## ordered Cs0.5Na0.5Br in No. 129, ε_biax = -0.75% in the (001) plane
HSE06 hybrid DFT results
lattice constant a: 5.416 angstrom
unit-cell parameter c: 10.65 angstrom
density: 3.357 g/cm³
mean distance to the closest neighbouring atom: 3.012 angstrom
minimum distance from Na to its nearest neighbors: 2.796 angstrom
largest Na–ligand distance in the first coordination shell: 2.865 angstrom

## ordered Cd0.5Zn0.5S0.75Te0.25 in No. 160
r2SCAN meta-GGA results
lattice constant a: 4.076 angstrom
unit-cell parameter c: 40.86 angstrom
density: 4.908 g/cm³
mean distance to the closest neighbouring atom: 2.441 angstrom

## ZnPbSe2 in No. 123
r2SCAN meta-GGA results
lattice constant a: 4.120 angstrom
unit-cell parameter c: 5.785 angstrom
density: 7.279 g/cm³
mean distance to the closest neighbouring atom: 2.893 angstrom

## Tl2Cu2ZrSe4 in C2/m, -1% biaxial strain in the (001) plane
HSE06 hybrid DFT results
lattice constant a: 14.29 angstrom
b lattice parameter: 3.900 angstrom
unit-cell parameter c: 8.023 angstrom
density: 7.383 g/cm³
mean distance to the closest neighbouring atom: 2.639 angstrom
minimum distance from Se to its nearest neighbors: 2.429 angstrom

## Fe2SrSe4 in No. 87, ε_biax = +0.8% in the (001) plane
DFT (PBEsol) results
lattice constant a: 7.623 angstrom
unit-cell parameter c: 5.170 angstrom
density: 5.696 g/cm³
mean distance to the closest neighbouring atom: 2.385 angstrom
minimum distance from Se to its nearest neighbors: 2.239 angstrom
largest Se–ligand distance in the first coordination shell: 2.239 angstrom

## Hf2NbCr3N6 in No. 156, at 7.5 GPa
DFT (PBEsol) results
lattice constant a: 3.052 angstrom
unit-cell parameter c: 14.21 angstrom
density: 9.995 g/cm³
mean distance to the closest neighbouring atom: 2.097 angstrom
minimum distance from Nb to its nearest neighbors: 2.183 angstrom
largest Nb–ligand distance in the first coordination shell: 2.189 angstrom

## SiCl2F3I in No. 64, at 2 GPa
r2SCAN+D3(BJ) results
lattice constant a: 6.100 angstrom
b lattice parameter: 8.185 angstrom
unit-cell parameter c: 22.46 angstrom
density: 3.351 g/cm³
mean distance to the closest neighbouring atom: 1.953 angstrom
minimum distance from Cl to its nearest neighbors: 2.477 angstrom

## ordered CdGeP0.5As0.5Bi in No. 1, P1 ordered phase, 67% dissimilar pairs
r2SCAN meta-GGA results
lattice constant a: 6.245 angstrom
b lattice parameter: 6.287 angstrom
unit-cell parameter c: 7.210 angstrom
density: 6.447 g/cm³
mean distance to the closest neighbouring atom: 2.520 angstrom

## Ti2CoAl3 in Cmmm
DFT (PBEsol) results
lattice constant a: 3.788 angstrom
b lattice parameter: 11.61 angstrom
unit-cell parameter c: 3.937 angstrom
density: 4.520 g/cm³
mean distance to the closest neighbouring atom: 2.653 angstrom

## BiAgSr2 in No. 225
r2SCAN meta-GGA results
lattice constant a: 8.024 angstrom
density: 6.326 g/cm³
mean distance to the closest neighbouring atom: 3.475 angstrom

## Pt7Co2 in No. 162
DFT (PBEsol) results
lattice constant a: 4.715 angstrom
unit-cell parameter c: 6.642 angstrom
density: 19.26 g/cm³
mean distance to the closest neighbouring atom: 2.653 angstrom

## AlTiO3 in No. 148, ε_biax = +0.5% in the (0001) plane
r2SCAN meta-GGA results
lattice constant a: 4.922 angstrom
unit-cell parameter c: 13.72 angstrom
density: 4.251 g/cm³
mean distance to the closest neighbouring atom: 1.891 angstrom
minimum distance from Al to its nearest neighbors: 1.859 angstrom
largest Al–ligand distance in the first coordination shell: 1.981 angstrom

## TiNi5As in P4/mmm
r2SCAN meta-GGA results
lattice constant a: 3.622 angstrom
unit-cell parameter c: 6.537 angstrom
density: 8.059 g/cm³
mean distance to the closest neighbouring atom: 2.402 angstrom

## InAl3N4 in Pm
DFT (PBEsol) results
lattice constant a: 5.194 angstrom
b lattice parameter: 3.199 angstrom
unit-cell parameter c: 5.590 angstrom
density: 4.501 g/cm³
mean distance to the closest neighbouring atom: 1.914 angstrom
interaxial angle β in the conventional cell: 90.33 degrees

## Sn2In3AlMn6Zr in No. 187, ISPIN = 1
DFT (PBEsol) results
lattice constant a: 5.165 angstrom
unit-cell parameter c: 8.756 angstrom
density: 8.452 g/cm³
mean distance to the closest neighbouring atom: 2.560 angstrom

## TiCdBaSe4 in No. 11, ε_biax = +1% in the (100) plane
r2SCAN meta-GGA results
lattice constant a: 6.375 angstrom
b lattice parameter: 7.624 angstrom
unit-cell parameter c: 8.863 angstrom
density: 4.890 g/cm³
mean distance to the closest neighbouring atom: 2.553 angstrom
minimum distance from Ti to its nearest neighbors: 2.387 angstrom

## TiTa2Si2C5 in No. 156, P3m1 ordered phase, 40% dissimilar pairs
r2SCAN meta-GGA results
lattice constant a: 3.230 angstrom
unit-cell parameter c: 13.76 angstrom
density: 7.025 g/cm³
mean distance to the closest neighbouring atom: 1.970 angstrom

## Pt6FeCr in No. 123, ε_biax = -0.8% in the (110) plane
r2SCAN meta-GGA results
lattice constant a: 5.510 angstrom
unit-cell parameter c: 3.873 angstrom
density: 18.05 g/cm³
mean distance to the closest neighbouring atom: 2.734 angstrom
minimum distance from Pt to its nearest neighbors: 2.731 angstrom
largest Pt–ligand distance in the first coordination shell: 2.772 angstrom

## Pt5YAs in No. 123
r2SCAN meta-GGA results
lattice constant a: 4.080 angstrom
unit-cell parameter c: 7.171 angstrom
density: 15.85 g/cm³
mean distance to the closest neighbouring atom: 2.636 angstrom

## W3ReS8 in P-6m2
r2SCAN+D3(BJ) results
lattice constant a: 3.179 angstrom
unit-cell parameter c: 24.58 angstrom
density: 7.671 g/cm³
mean distance to the closest neighbouring atom: 2.401 angstrom
minimum distance from S to its nearest neighbors: 2.382 angstrom
largest S–ligand distance in the first coordination shell: 2.408 angstrom

## ZrNiO3 in No. 148
HSE06 hybrid DFT results
lattice constant a: 5.316 angstrom
unit-cell parameter c: 13.95 angstrom
density: 5.774 g/cm³
mean distance to the closest neighbouring atom: 2.037 angstrom

## ZnPb2Ge2O7 in No. 113, at 3 GPa
r2SCAN meta-GGA results
lattice constant a: 8.126 angstrom
unit-cell parameter c: 5.350 angstrom
density: 6.929 g/cm³
mean distance to the closest neighbouring atom: 1.861 angstrom
minimum distance from O to its nearest neighbors: 1.723 angstrom
largest O–ligand distance in the first coordination shell: 1.942 angstrom

## ordered In0.6Al0.4Sb0.4As0.6 in No. 44, ε_biax = +3% in the (010) plane
r2SCAN meta-GGA results
lattice constant a: 4.448 angstrom
b lattice parameter: 4.263 angstrom
unit-cell parameter c: 31.47 angstrom
density: 4.823 g/cm³
mean distance to the closest neighbouring atom: 2.656 angstrom
minimum distance from As to its nearest neighbors: 2.540 angstrom

## SnCdAg2Se2Te2 in No. 42
r2SCAN meta-GGA results
lattice constant a: 8.718 angstrom
b lattice parameter: 8.962 angstrom
unit-cell parameter c: 12.65 angstrom
density: 5.779 g/cm³
mean distance to the closest neighbouring atom: 2.666 angstrom